First-principles data

Ni9ZnBi2 in P4/mmm was studied in SevenNet-0 (machine-learned potential), where its lowest optical phonon at the zone centre (negative if imaginary) equals 54.88 cm⁻¹.
Within PET-MAD-S 1.6 (machine-learned potential), RbInP in C2/m is found to have a lowest optical phonon at the zone centre (negative if imaginary) of 60.47 cm⁻¹.
Within HSE, Fe3N2 in R-3c is found to have a lowest optical phonon at the zone centre (negative if imaginary) of -208.3 cm⁻¹.
HSbS2 in C2/m, No. 12 was studied in rev-vdW-DF2, where its lowest optical phonon at the zone centre (negative if imaginary) equals 44.76 cm⁻¹, its onset of strong absorption (10 per μm) equals 2.261 eV, its reflectance at 589 nm equals 35.16 %, its refractive index at 589 nm equals 3.880, its extinction coefficient at 589 nm equals 0.346 and its refractive index at 193 nm equals 1.042.